CoMoTe4 in P6_3/mmc by r2SCAN meta-GGA -> r2SCAN resistivity of a square wire of width 8 nm at room temperature 165.4 uOhm cm
perovskite LaWN3 by r2SCANh -> E_f -1.21 eV per atom
Ag2BiZn2AlTe2O12 in I4_1/acd by r2SCAN meta-GGA -> theoretical Eg 1.51 eV
Si3C in P-4m2 by r2SCAN+rVV10 -> net spin moment 0.00 μ_B/atom